{"compound": "orthorhombic RbLi2I2Br", "space_group": "Pnma, No. 62", "method": "r2SCAN+rVV10, an upper bound", "ferroelectric double-well depth [meV atom⁻¹]": 0.0, "energy barrier for polarization reversal [meV atom⁻¹]": 0.0}
{"compound": "tetragonal Li13Cr3Mn2Si10HF10", "space_group": "P4/mmm, No. 123", "method": "r2SCAN", "bulk modulus B [GPa]": 102}
{"compound": "Ba4Pt", "space_group": "Cmmm", "method": "r2SCAN+rVV10", "transport spin polarisation Pt (negative for minority spin) [%]": 5, "vF (rms) [10⁵ m/s]": 3.69, "min. plasma freq. over all directions [eV]": 1.81, "bulk resistivity times mean free path, ρ0λ [10⁻¹⁶ Ω m²]": 44.5, "ρλ along the best axis [10⁻¹⁶ Ω m²]": 40.0, "highest ρλ among the transport axes [10⁻¹⁶ Ω m²]": 56.9}
{"compound": "Cd3SeS2", "space_group": "I4/mmm", "method": "r2SCAN+rVV10", "shear modulus G [GPa]": 39, "Young's modulus of elasticity [GPa]": 100}
{"compound": "orthorhombic SrBe(CN2)2", "space_group": "Pnma, No. 62", "method": "HSE06, on the structure from r2SCAN+rVV10, of the electrons alone, at long wavelengths", "Δn (HSE06)": 0.439, "index of refraction calculated with HSE06": 1.803}
{"compound": "trigonal NiTa2O6", "space_group": "P321, No. 150", "method": "HSE06, on the structure from r2SCAN+U, of the electrons alone, at long wavelengths", "birefringence": 0.096, "refractive index": 2.222}
{"compound": "Ba3La2Ce3O12", "space_group": "P-62m", "method": "r2SCAN", "calculated energy band gap [eV]": 2.68}
{"compound": "hexagonal MgPo", "space_group": "P6_3/mmc, No. 194", "system": "(21-30)-oriented surface", "method": "r2SCAN+rVV10", "γ_surf [J/m²]": 0.46}
{"compound": "FeTi4W2Si4N13", "space_group": "P21/m", "method": "r2SCAN", "magnetic moment per atom [Bohr magnetons per atom]": 0.00}
{"compound": "Si8BC8P", "space_group": "P3m1", "system": "temperature: 300, grain: 20", "method": "r2SCAN+rVV10", "lattice thermal conductivity along the most conductive direction at 300 K (BTE, r2SCAN) [W/mK]": 398.38, "direction-averaged phonon thermal conductivity of the isotopically pure crystal at 300 K from the Boltzmann transport equation with r2SCAN [W/mK]": 427.15, "four-phonon contribution to the total scattering rate of heat-carrying phonons at 300 K (BTE, r2SCAN) [%]": 1.3, "phonon mean-free-path at a normalised accumulated thermal conductivity of 0.5 at 300 K (Peierls–Boltzmann equation, r²SCAN) [nm]": 485.1, "κ_lat along the a axis at 300 K from the phonon Boltzmann equation in r2SCAN [W/mK]": 398.38, "lattice thermal conductivity along the b axis at 300 K (BTE, r2SCAN) [W/mK]": 398.38}
{"compound": "orthorhombic Sc6Ag5", "space_group": "Immm, No. 71", "system": "(015)-oriented surface", "method": "r2SCAN", "γ_surf [J/m²]": 1.27}
{"compound": "trigonal ordered Mg0.8Cd0.2Se0.1S0.9", "space_group": "P3m1, No. 156", "method": "HSE06", "calculated smallest direct gap [eV]": 2.46}